Within ωB97M-V/SMD//B3LYP-D4 with 12 explicit outer waters, the aqueous equilibrium [Ag(HSO4)(H2O)3] ⇌ [Ag(SO4)(H2O)3]⁻ + H⁺ (ligand, in any protonation state: sulfate) (remark: this method missed its lab check; the method's mean absolute error on like measurements is 1.6 log units) is found to have a pKa (25 °C) of 1.5 and a ΔrG⦵(25 °C) of 8.6 kJ mol⁻¹.

Within r²SCAN+rVV10, a substitutional Hf atom occupying the Nb site at the (112̄0) wall between 180° domains in R3c LiNbO₃ (Y-wall, charge state -1, defect site (0.5, 0.5, 0.5) in rhombohedral coordinates of the non-polar reference structure, 82 Å² wall area per defect) is found to have a distance from Hf to its nearest bonded neighbor at the lowest-energy domain-wall site of 2.02 Å, a Hf Bader charge at the energetically favored wall site of 2.73 e, a min. Hf bond length (preferred domain) of 2.00 Å and a Bader charge on Hf in the energetically favored domain of 2.72 e.

The W(In) defect in zinc-blende InP (F4̄3m) was studied in r²SCAN+rVV10 with HSE06 band edges (remark: spin-orbit coupling matters here, and is left out; less sure for a partly filled d or f shell; a charge may not be stable), where its charge-state transition level (2+/+) referenced to the VBM equals 0.03 eV and its charge-state transition level (2+/+) under the CBM equals 1.39 eV.

A Zn atom (bonded to 4 O at 1.93 to 2.21 Å; 0.9 Å into the amorphous HfO2 from the interface) in a stack of HfO₂ on InGa₃Zn₂O₈ (both amorphous) was studied in r²SCAN ΔSCF on HSE06 geometries (remark: atoms' shifts narrowly missed their lab check; one small model of the interface; includes this model's interface dipole), where its Zn 2p binding energy shift relative to the average inside the amorphous InGa₃Zn₂O₈ equals -0.22 eV.

gaseous MoOBr⁻ (triplet, anion of: bromooxomolybdenum) was studied in r²SCAN-D4//ωB97X-D3(BJ) (remark: the singlet is spin-contaminated, so the true gap is probably about twice this; a ground state's spin is unsure), where its singlet–triplet splitting ΔEST (singlet minus triplet, no ZPE) equals 0.16 eV.

Within HSE06-D3//r²SCAN+rVV10, H2O adsorbed on amorphous Al2O3 with 7.2 OH per nm² (coverage 0.90 per nm², intact) (remark: not checked against measurements; one small patch, and a learned potential made the glass; the surface is metastable, as it has a lower form) is found to have an E_slab+ads − E_slab − E_ads,free of -0.82 eV.

Within B2GP-PLYP-D3(BJ)//ωB97X-D3(BJ), the reaction NbOF(g) + e⁻ → NbF(g) + O⁻(g) (remark: not checked against measurements) is found to have a 0 K thermochemical limit for the reaction of 6.32 eV.

Within r²SCAN+rVV10//rev-vdW-DF2, the elementary step CHCHCHCHCHO* + * → CHCHCHCHCO* + H* on Rh(111) (remark: the same calculation in rev-vdW-DF2 missed its lab check; the slab's lower magnetic state isn't used) is found to have an Ea from the adsorbed reactant of 0.35 eV.

Within r²SCAN+rVV10//rev-vdW-DF2, gaseous Nb2Cl10 in the saturated vapor over solid Nb2Cl10 (molecular crystal, space group C2/m, 3 formula units per primitive cell) (remark: the same calculation in rev-vdW-DF2 missed its lab check on differences between like compounds; melting and decomposition are ignored) is found to have a mole fraction at T(P_vap = 1 Torr) of 8.6e-05.

The N(Si)–N(Si) center in diamond cubic Si (charge 0, D3d symmetry, local vibrational mode: the 2nd highest of 2, shared by the defect's N and N, 2-fold degenerate) was studied in HSE06 at r²SCAN's lattice, where its harmonic vibrational frequency (64-site supercell, single k-point) equals 684 1/cm.

a free-standing (011) film of 8 cation layers cut from polar orthorhombic (Pca21) Hf0.5Zr0.5O2 (polar axis c, Hf and Zr in alternate planes, with 1 × (O replaced by N on the positive face and O replaced by F on the negative face) per 37 Å² cell) was studied in r²SCAN+rVV10 (remark: not checked against measurements; rough, as the bare film leaves this phase), where its energy change from the bare film (per pair of charges put on the faces, taking up HF and NH3 and giving off H2O, negative if favorable) equals 1.669 eV.

Within HSE06 on r²SCAN+rVV10 geometries, h-BN-like Al₀.₇₅Sc₀.₂₅N with 12.5% La substitution on the cation sublattice, layers constrained to be planar (0 GPa, Al₃₀Sc₁₂La₆N₄₈ quasirandom supercell, single configuration) (remark: not checked against measurements) is found to have a total energy relative to the wurtzite structure of 160.4 meV per formula unit.

Within rev-vdW-DF2, SiH3OC(CH3)(CHC(CH3)(O)) adsorbed on Ru/Si-terminated CsCl-type RuSi(110) (remark: a lower, chelated state may have been missed) is found to have a minimum adsorbate–surface C–Ru distance of 2.26 Å, a minimum adsorbate–surface C–Si distance of 2.42 Å, a minimum adsorbate–surface O–Si distance of 1.70 Å, a minimum adsorbate–surface Si–Ru distance of 2.37 Å, a shortest bond between an Si atom of the adsorbate and an Si atom of the surface of 2.83 Å and a minimum adsorbate–surface H–Ru distance of 1.67 Å.

Within transition-state theory on optB88-vdW//r²SCAN+rVV10 (no better than guessing on published processes), the initial uptake of (cyclopentadienyl)trimethoxohafnium with no inhibitor on adsorbate-free Cu(111) against model SiOCH (methylated a-SiO₂, 2.8 Si-bound CH₃ and 1.4 OH per square nanometre) (at 10 Pa precursor) (remark: r2SCAN+rVV10 missed its lab check on sticking probabilities; first steps on ideal surfaces, not a film's selectivity; one patch of a glass that a learned potential made; the limits are for a further step that takes 1 s or no time; the slab may have a lower form; this approach missed its lab check on selectivity) is found to have a lower bound on the orders of magnitude by which uptake is faster on Cu(111) than on SiOCH at 150 °C of -6.0, a lower bound on the orders of magnitude by which uptake is faster on Cu(111) than on SiOCH at 250 °C of -8.6, a lower bound on the orders of magnitude by which uptake is faster on Cu(111) than on SiOCH at 350 °C of -9.9, an orders of magnitude by which uptake on Cu(111) is faster than on SiOCH at 150 °C, upper limit of -4.4, an orders of magnitude by which uptake on Cu(111) is faster than on SiOCH at 250 °C, upper limit of -5.0 and an orders of magnitude by which uptake on Cu(111) is faster than on SiOCH at 350 °C, upper limit of -4.9.

A Cl atom (bonded to Ga of the surface) of reacted BCl3 (split into BCl2 (on O and Zn) and Cl (on Ga)) on clean surface of InGaZnO₄ in the amorphous phase (at a coverage of 0.86/nm²) was studied in r²SCAN ΔSCF on r²SCAN+rVV10 geometries (remark: not checked against measurements; one small patch, and a learned potential made the glass; other products may be lower), where its ΔEB(Cl 2p3/2) relative to B-bonded Cl in BCl₃ gas equals -2.12 eV, its initial-state contribution to the Cl 2p3/2 core-level shift relative to Cl bonded to B in gas-phase BCl₃ equals -0.56 eV and its final-state contribution to the Cl 2p3/2 core-level shift relative to Cl bonded to B in gas-phase BCl₃ equals -1.56 eV.

Within RPBE on r²SCAN geometries, Ir-for-Ta substitution in amorphous Ru₅₀Ta₅₀ (sample mean, one value per site) (remark: not checked against measurements; a learned potential made the glass; only 2 sites gave a value) is found to have an E_sub (vs. bulk Ir and bulk Ta) of -0.18 eV.